DFT results

Calculations on Si substituting for Ga in GaAl2N3 (P63mc) (25% Si) with GGA-PBEsol yield a cell length a of 3.133 Å, a c-axis length of 15.10 Å, a mean distance between the dopant and its 4 nearest neighbours of 1.854 Å and a volumetric strain based on volume per atom of -0.699 %.

Experimentally, GaP (F-43m) has a shear modulus of 56.5 GPa, a Young's modulus of 140 GPa, a C11 of 140.5 GPa (zinc blende, 300 K), a C12 of 62.53 GPa (zincblende, single crystal, 300 K, n-type, 1-8e16 cm-3), a C44 of 70.33 GPa (single crystal, 300 K) and a Poisson's ratio of 0.31 (single crystal). With r²SCAN, we obtain for zinc-blende GaP (F-43m) an arithmetic mean of the Voigt and Reuss shear moduli of 56.09 GPa, a Hill-averaged Young's modulus of 139.5 GPa, a single-crystal elastic constant C11 of 143.3 GPa, a single-crystal elastic constant C12 of 64.21 GPa, a single-crystal elastic constant C44 of 70.91 GPa and a Poisson's ratio (Voigt–Reuss–Hill average) of 0.243.

Calculations on the (11-20) surface plane of AlVC$_2$ (P6$_3$mc) (4.9 Å thick) with revPBE yield a CBM depth below vacuum of 3.76 eV.

Calculations on the (11-20) surface plane of TaPbSe$_2$ (P-6m2) (10.2 Å thick) with LDA yield a workfunction of 4.31 eV.

Calculations on Zr$_2$TaCo$_2$Si$_3$ (Cmc2$_1$) with GGA-PBE yield a D(E) averaged from about 0.4 eV below to about 0.4 eV above E$_F$ of 0.647 states/eV per atom.

With GGA-PBEsol, we obtain for the (11-20) surface plane of GaAlAsSb (P3m1) (6.2 Å thick) a γ$_{surf}$ of 0.60 J m-2.

Calculations on the neutral $\mathrm{O_{i}}$ defect in GaAlP$_2$ (R3m) (28-atom supercell under +4.5% (0001) biaxial strain ({111} of the parent cubic lattice)) with GGA-PBEsol yield a maximum displacement of a host atom from its unrelaxed position of 0.466 Å.

Calculations on the (100) surface of Al5P2As3 (I-4m2) (5.9 Å film) with HSE06 yield an ionization potential (IP) of 5.87 eV.

Calculations on GaAl6N7 (R3m) with vdW-DF (remark: doubtful: it includes the strain energy of another functional's geometry) yield a formation energy of -1.49 eV atom⁻¹.

Calculations on W$_2$MoN$_3$ (Cm) with GGA-PBE yield a shortest interatomic distance of 2.160 Å.

Calculations on a sheet of Janus PtSSe (P3m1) (1 layer) with GGA-PBEsol (remark: doubtful) yield a CBM depth below vacuum of 4.16 eV.

Calculations on Co$_5$Pd$_2$ (R-3m) with PET-OMat-S (machine-learned potential) yield an arithmetic mean of the Voigt and Reuss shear moduli of 86.43 GPa, a Hill-averaged Young's modulus of 224.2 GPa, a single-crystal elastic constant C11 of 328.7 GPa, a single-crystal elastic constant C12 of 133.4 GPa, a single-crystal elastic constant C13 of 98.52 GPa and a single-crystal elastic constant C33 of 339.6 GPa.

Calculations on a 2D sheet of CdMnCl$_4$ (C2/m) (1 ML) with rev-vdW-DF2 yield a CBM depth below vacuum of 4.68 eV.

With GGA-PBE, we obtain for the (001) surface plane of ST12 Ge (H-terminated 10.5 Å slab) a CBM depth below vacuum of 3.87 eV.

Calculations on the neutral $\mathrm{H_{i}}$ defect in ZrTi$_2$N$_3$ (P-3m1) (24-atom simulation cell) with GGA-PBEsol yield a D(E) averaged from about 0.4 eV below to about 0.4 eV above E$_F$ of 0.373 states/eV per atom.

Calculations on Ba$_2$Sr$_2$HfZr$_3$O$_{12}$ (P-1) with HSE06 yield a calculated band gap E$_g$ of 5.03 eV.

Calculations on the $\mathrm{Ge_{Si}}$ defect in ZrVCoSi$_2$ (I-4m2) (Ge doping level: 25%) with GGA-PBEsol yield a cell length a of 3.735 Å, a c-axis length of 10.42 Å, a mean distance between the dopant and its 5 nearest neighbours of 2.397 Å and a volumetric strain based on volume per atom of 1.545 %.

With r2SCAN+rVV10, we obtain for Sn substituting for Bi in orthorhombic BiSbSe3 (Pnma) (25% Sn) a calculated maximum gap around the Fermi energy of 0.654 eV and a calculated occupied-unoccupied gap of 0.000 eV.

With GGA-PBEsol, we obtain for In2Ga2S3Se (Pm) a bulk modulus of 36 GPa.

With r²SCAN, we obtain for the (110) surface of rock-salt AgCl (Fm-3m) (11.9 Å film) (remark: doubtful: it includes the strain energy of another functional's geometry) a γ$_{surf}$ of 0.40 J m-2.

Experimentally, Cu2O (cuprite, Pn-3m) has an electron affinity of 3.3 eV (approximate). With GGA-PBEsol, we obtain for the (111) surface plane of cuprite Cu$_2$O (9.8 Å thick) a CBM depth below vacuum of 4.29 eV.

Calculations on the (100) surface plane of LaSi$_2$NbO$_8$ (I-4m2) (10.4 Å thick) with HSE06@PBE yield an ionization potential (IP) of 8.10 eV.

With GGA-PBE, we obtain for the (001) surface plane of rock-salt RbF (Fm-3m) (5.7 Å thick) a γ$_{surf}$ of 0.14 J m-2.

With LDA, we obtain for ScVAs2Br2 (Pm) a calculated band gap E$_g$ of 0.56 eV.